Computed values

According to TM, a neutral Sc-on-Zr antisite in Sc2ZrZn in P4/mmm (32-atom cell, from the pure elements) (remark: doubtful: it includes the strain energy of another functional's geometry) has a formation energy of 0.09 eV. At the r2SCAN level, a neutral Mo-on-Te antisite defect (MoTe) (site 4 of 7) in monoclinic Mo₃STe₇Ti in Pm, #6 (24-atom cell, from the pure elements) (remark: doubtful: it includes the strain energy of another functional's geometry) shows a formation energy of 4.07 eV. At the SOGGA level, a neutral missing Si atom (VSi) in a sheet of SSi (48-atom cell, Si-rich) (remark: doubtful: it includes the strain energy of another functional's geometry) shows a formation energy of 1.32 eV. According to HSE06, a neutral Sc-on-Hf antisite defect (ScHf) in cubic HfPdPtSc in F-43m, #216 (32-atom cell, from the pure elements) (remark: doubtful: it includes the strain energy of another functional's geometry) has a formation energy of -0.82 eV. According to PET-OMAD-S (machine-learned potential), neutral H at an interstitial site (Hᵢ) in orthorhombic Bi₂La₃Te in Immm, #71 (30-atom cell, from the pure elements) has a formation energy of -0.75 eV. At the PBEsol level, a neutral missing Te atom (VTe) (site 1 of 2) in orthorhombic Ga₂SrTe₄ in Cccm, #66 (28-atom cell, from the pure elements) shows a formation energy of 1.83 eV. According to HSE06, a neutral Se vacancy in Pb2SnSe2Te in P-3m1 (24-atom cell, from the pure elements) (remark: doubtful: it includes the strain energy of another functional's geometry) has a formation energy of 2.34 eV. According to SevenNet-0 (machine-learned potential), a neutral missing Cu atom (VCu) (site 3 of 3) in monoclinic Cu₉LaSr₂ in C2/m, #12 (36-atom cell, from the pure elements) has a formation energy of 0.72 eV. At the LDA level, a neutral C vacancy in Zr4CO in Pnc2 (24-atom cell, from the pure elements) (remark: doubtful: it includes the strain energy of another functional's geometry) shows a formation energy of 1.89 eV. According to r2SCAN, neutral interstitial Ni (Niᵢ) in cubic IrNiO₆Ra₂ in Fm-3m, #225 (30-atom cell, from the pure elements) has a formation energy of 2.15 eV. At the HSE06 level, a neutral missing Cr atom (VCr) in cubic Cr₄TaW in F-43m, #216 (24-atom cell, from the pure elements) (remark: doubtful: it includes the strain energy of another functional's geometry) shows a formation energy of 1.40 eV. At the r2SCAN level, a neutral missing Nb atom (Va_{Nb}) in monoclinic C₆Nb₂Ta₃V in C2/m, #12 (36-atom cell, from the pure elements) shows a formation energy of 4.01 eV.